Calculated properties

Within HSE06, HfNbZr3(010) in P-1 (21.0 Å thick layer) (remark: doubtful: it includes the strain energy of another functional's geometry) is found to have an E_surf of 1.75 J/m^2.

AuBiCa2(110) in Fm-3m (5.3 Å thick layer) was studied in PET-MAD-S 1.6 (machine-learned potential), where its E_surf equals 0.57 J/m^2.

Within HSE12s, AlC2SnTi4(11-20) in P-6m2 (7.7 Å thick layer) (remark: doubtful: it includes the strain energy of another functional's geometry) is found to have an E_surf of 2.43 J/m^2.

HfNiSi(10-11) in R-3m (10.5 Å thick layer) was studied in MACE-MPA-0 (machine-learned potential), where its E_surf equals 1.83 J/m^2.

In5Ni2Zr(100) in I4/mmm (8.6 Å thick layer) was studied in r2SCAN, where its E_surf equals 1.09 J/m^2.

A (010)-oriented surface of Co2P2O7 (dicobalt diphosphate) in P2_1/c (9.7 Å thick layer) was studied in MACE-MPA-0 (machine-learned potential) (remark: not the ground state), where its E_surf equals 0.41 J/m^2.

Within PET-MAD-S 1.6 (machine-learned potential), CaGePd(010) in P2_1/c (8.6 Å thick layer) is found to have an E_surf of 1.11 J/m^2.

Within HSE06, Al5NiPt2Ru2(110) in P4/mmm (4.3 Å thick layer) (remark: doubtful: it includes the strain energy of another functional's geometry) is found to have an E_surf of 1.97 J/m^2.

Within r2SCAN, Co2Ir3(10-11) in R-3m (9.2 Å thick layer) is found to have an E_surf of 2.72 J/m^2.

The (010) surface of Mn2ZrWO8 in Cmmm (7.0 Å film) was studied in SevenNet-0 (machine-learned potential) (remark: not the ground state), where its E_surf equals 0.23 J/m^2.

InPd2RhSn2Y3(110) in Amm2 (5.3 Å thick layer) was studied in r2SCAN, where its E_surf equals 1.40 J/m^2.

Within PBEsol, Au4CaIn2Mg(11-20) in R-3m (4.8 Å thick layer) is found to have an E_surf of 0.77 J/m^2.

IrLi2Na2O4(001) in C2/m (18.0 Å thick layer) was studied in MACE-MPA-0 (machine-learned potential), where its E_surf equals 0.35 J/m^2.

Within SOGGA, the (010) surface of MgInBr3 in Pnma (3.9 Å film) (remark: doubtful: it includes the strain energy of another functional's geometry) is found to have an E_surf of 0.13 J/m^2.

Within PBEsol, Au3In2Pd6Sb(001) in Immm (6.4 Å thick layer) is found to have an E_surf of 1.32 J/m^2.

Within HSE06, Mg2Pd2Sc(10-11) in P-3m1 (12.7 Å thick layer) (remark: doubtful: it includes the strain energy of another functional's geometry) is found to have an E_surf of 1.06 J/m^2.

Within HISS, ClCoHO(11-20) in P6_3mc (8.2 Å thick layer) (remark: doubtful: it includes the strain energy of another functional's geometry) is found to have an E_surf of 0.32 J/m^2.

The (110) surface of HfTa2Mn3 in P4/mmm (6.5 Å film) was studied in r2SCAN+rVV10 (remark: doubtful: it includes the strain energy of another functional's geometry), where its E_surf equals 2.78 J/m^2.

Co2NiPd3(11-20) in P3m1 (7.9 Å thick layer) was studied in EAM (force field), where its E_surf equals 1.80 J/m^2.

In9Rh2(001) in P2_1/c (4.8 Å thick layer) was studied in r2SCAN, where its E_surf equals 0.84 J/m^2.

Rh3Ru(100) in I4/mmm (3.8 Å thick layer) was studied in r2SCAN, where its E_surf equals 2.74 J/m^2.

Within HSE06, AtCoO6Ra(11-20) in P312 (10.4 Å thick layer) is found to have an E_surf of 0.88 J/m^2.

Within HSE06, the (001) surface of Fe4Pt2Pd3 in C2/m (15.3 Å film) (remark: doubtful: it includes the strain energy of another functional's geometry) is found to have an E_surf of 1.64 J/m^2.

GaNaSi(11-20) in P6_3/mmc (8.2 Å thick layer) was studied in HSE06 (remark: doubtful: it includes the strain energy of another functional's geometry), where its E_surf equals 0.89 J/m^2.

Within HSE06, CoGaMnPt(110) in F-43m (4.2 Å thick layer) (remark: doubtful: it includes the strain energy of another functional's geometry) is found to have an E_surf of 1.57 J/m^2.

Within PBEsol, the (100) surface of Zr2AuGe2 in P4/mbm (6.8 Å film) is found to have an E_surf of 1.76 J/m^2.

The (110) surface of HfPd2Ag in P4/mmm (7.2 Å film) was studied in LDA (remark: doubtful: it includes the strain energy of another functional's geometry), where its E_surf equals 1.79 J/m^2.

Within r2SCAN, AlMgY(10-10) in P6_3/mmc (8.7 Å thick layer) is found to have an E_surf of 1.48 J/m^2.

NbTi(110) in P4/mmm (9.7 Å thick layer) was studied in SOGGA, where its E_surf equals 2.30 J/m^2.

AsFeTe(110) in P2_1/c (8.2 Å thick layer) was studied in PBEsol (remark: doubtful), where its E_surf equals 1.60 J/m^2.

Within HISS, the (11-20) surface of Co2PtNiCu4 in P3m1 (5.1 Å film) (remark: doubtful: it includes the strain energy of another functional's geometry) is found to have an E_surf of 1.37 J/m^2.

CuNi3(11-20) in R-3m (7.4 Å thick layer) was studied in MEAM (force field), where its E_surf equals 1.83 J/m^2.